Calculations on Mn3(NH3)S3 (P21/m) with r2SCAN+rVV10 yield a net magnetic moment of 0.00 μB/atom.